Simulation summary

Si dangling bond (Si₂Ge back-bonds) near the interface of HfO2/SiO2 with Si0.75Ge0.25(001) strained to the Si lattice, 0.4 Å into the Si0.75Ge0.25 from interface 1, the upper (001) face of Si0.75Ge0.25 against SiO2, total charge +1, reaction: Si-H → bare Si + H in a nearby bond | r2SCAN (remark: one path at one site in one model; the products have a lower arrangement; the same calculation in HSE06 missed its lab check) | energy of the final state relative to the neutral passivated site alone and a hole at the valence edge of Si0.75Ge0.25: 2.09 eV